First-principles data

When a (110) film of TaNbVW (about 11 Å thick, with Hf for the outermost Nb) is calculated with SCAN+rVV10, the calculated VBM–CBM gap is 0.00 eV. We ran HSE06 on a neutral vacant silicon site (site 1 of 3) in hexagonal Pt2Ni12Si7 (P-6, hexagonal) (supercell of 42 atoms) and found that its DOS within ~0.4 eV of EF is 0.304 states/eV per atom. We ran HISS on a (1 0 0)-oriented orthorhombic Sr2CdSb2 surface (Cmc21, orthorhombic) (d_slab = 7.1 Å) and found that its calculated minimum direct band gap is 1.001 eV. When a neutral vacant zinc site (site 4 of 5) in rhombohedral Mg3Zn5O8 (R3m, rhombohedral) (supercell of 48 atoms) is calculated with r²SCAN, the total magnetization of the cell is 1.958 μ_B and the largest local spin magnetic moment μ_spin is 0.375 μ_B. We ran r²SCAN on a 2D slab of monoclinic InGa3Te2Se2 (Cm, monoclinic) (1 ML) (remark: doubtful: it includes the strain energy of another functional's geometry) and found that its formation energy is -0.49 eV/atom. We ran HSE06 on orthorhombic MoRu4Ni3 (Pmm2, orthorhombic) and found that its DOS within ~0.4 eV of EF is 0.741 states/eV per atom. We ran WC on a (0001)-oriented rhombohedral Pd3Zn2Al2 surface (R-3m, rhombohedral) (d_slab = 13.6 Å) (remark: doubtful: it includes the strain energy of another functional's geometry) and found that its surface energy is 1.45 J m⁻². When a (1 0 0)-oriented tetragonal Ta7Mo surface (I4/mmm, tetragonal) (d_slab = 11.5 Å) is calculated with LDA, the work function Φ is 4.57 eV. We ran PBEsol on a neutral vacant carbon site in monoclinic Sc8C2O (C2/m, monoclinic) (supercell of 33 atoms) and found that its DOS within ~0.4 eV of EF is 1.146 states/eV per atom. We ran r²SCAN on antimony incorporated on the lead sublattice (site 2 of 4) in triclinic Pb8STe7 (P-1, triclinic) (1 out of 16) (remark: doubtful: the cells may differ in a second way, such as a distortion that only some of them made, so their differences needn't come from the stated change) and found that its a-axis lattice constant is 4.567 Å, its length of lattice vector b is 7.901 Å, its c is 15.79 Å, its mean dopant–neighbour distance over the 6 closest atoms is 3.151 Å and its relative variation of the volume per atom is -0.189 %. When palladium incorporated on the tellurium sublattice (6-fold site) in rhombohedral Te4O9 (R-3, rhombohedral) (1 out of 8) is calculated with SOGGA11 (remark: doubtful: the moment doesn't fit the electron count, so bands are partly filled on this k-mesh), the total magnetization of the cell is 0.530 μ_B and the largest local spin magnetic moment μ_spin is 0.087 μ_B. When the (010) surface of Sc4NS (C2/m) (6.7 Å film) is calculated with HSE06, the work function Φ is 3.15 eV. We ran r²SCAN on Ba6ScAl3O12 (Amm2) and found that its cell volume per atom is 15.3 Å³/atom. We ran HSE06 on monoclinic GaAl3InBP6 (Cm, monoclinic) and found that its mean interatomic distance between aluminum and its 4 nearest neighbouring atoms is 2.362 Å and its mean interatomic distance between indium and its 4 nearest neighbouring atoms is 2.468 Å. We ran PBEsol on tetragonal MoNiAu2 (P4mm, tetragonal) and found that its DOS within ~0.2 eV of EF is 0.702 states/eV per atom, its ⟨vF⟩ is 3.884 10⁵ m/s, its VRH shear modulus G is 61.10 GPa, its Hill Young's modulus EH is 167.1 GPa, its C11 is 332.1 GPa and its C12 is 149.1 GPa. When cubic CsBaIrH6 (F-43m, cubic) is calculated with r²SCAN, the formation energy is -0.58 eV/atom.